DFT results

formula & case & theory & remark & result \\
\hline
the reactant complex of the gas-phase protolysis Al(CH3CH(CH3)O)(CH3)2 + CH3C(O)OH → Al(CH3C(O)O)(CH3)2 + CH3CH(CH3)OH & singlet & r2SCAN-D4//ωB97X-D3(BJ) & not checked against measurements & enthalpy at 298 K relative to the separated reactants -52.9 kJ/mol \\
GaAs(100)-(2×2), ending in As-S pairs & recoil ejection of Ga from the surface, kick along the outward normal to Ga, 3 Ga-As and 1 Ga-S bonds to the surface, 1.50 Å below the highest atom, 1.28 nm² cell at 0 K, one trajectory at 9.38 eV recoil & r2SCAN molecular dynamics & - & magnetic moment within the Ga's atomic spheres (at 94.31 fs) 0.01 μB; magnetic moment within the Ga's atomic spheres (at 111.55 fs) 0.01 μB; magnetic moment within the Ga's atomic spheres (at 130.16 fs) 0.00 μB; magnetic moment within the Ga's atomic spheres (at 150.33 fs) 0.00 μB; magnetic moment within the Ga's atomic spheres (at 172.22 fs) 0.08 μB; magnetic moment within the Ga's atomic spheres (at 195.6 fs) 0.13 μB \\
m-ZrO2 (-111) slab in vacuum (P21/c, 6 cation layers) & unpassivated slab, 1 Ce in place of Zr per 44 Å² in-plane cell, dopants in the second cation plane from the surface & r2SCAN+rVV10 & this method missed its lab check & segregation energy from the film's middle (negative if favorable) -0.030 eV per Ce \\
amorphous gallium zinc oxide with an atomic Ga:Zn ratio of 1:1 & O atom (bonded to 1 Ga and 2 Zn; 3.33 Å from the defect) at an O vacancy holding two H (charge 0; as two H on metals; the missing O was bonded to 2 Ga and 1 Zn; nearest metals Ga at 1.8 Å, Ga at 1.9 Å, Zn at 2.4 Å, Zn at 2.6 Å and Ga at 3.4 Å) & r²SCAN & not checked against measurements; a learned potential made the glass; includes a lasting rearrangement of the glass; with the core hole its sign may differ & initial-state O 1s binding-energy shift (relative to its element's mean in the defect-free film) 0.10 eV; initial-state O 1s binding-energy shift (relative to the same atom without the defect) 0.11 eV \\